Computed values

- silicon carbide (SiC) in F-43m, Ge substituting for Si at an intrinsic stacking fault (ISF) on (111), 0 charge state, referenced to the corresponding site in the bulk: r2SCAN (VASP) (remark: not checked against measurements) E_site at d = 0.3 Å from the fault center (cation-face side, hexagonal layer) -0.007 eV, relative energy of the site in a hexagonally stacked layer 2.2 Å from the fault centre towards the anion-terminated face -0.017 eV, E_site at d = 2.8 Å from the fault center (cation-face side, cubic layer) 0.014 eV, E_site (cubic stacking, 4.7 Å from the fault midplane toward the anion face) 0.002 eV, E_site (cubic stacking, 12.3 Å from the fault midplane toward the anion face) 0.000 eV
- germanium (Ge) in Fd-3m, Au in an interstitial site at the intrinsic (111) stacking fault, charge state +1, relative to its most stable bulk site: HSE06 on r2SCAN geometries (VASP) (remark: not checked against measurements; the reference site may not be converged) site energy at 0.0 Å from the fault center with 6 Ge neighbors -0.230 eV
- gallium arsenide (GaAs) in F-43m, Al substituting for Ga at the (111) coherent twin boundary, rotation twin, q = 0, ΔE = E(defect at twin) − E(defect in bulk): PBEsol on rescaled r2SCAN geometries (VASP) (remark: not checked against measurements) relative energy of the site in a hexagonally stacked layer 1.2 Å from the fault centre towards the anion-terminated face -0.002 eV, E_site at d = 2.0 Å from the fault center (cation-face side, cubic layer) -0.010 eV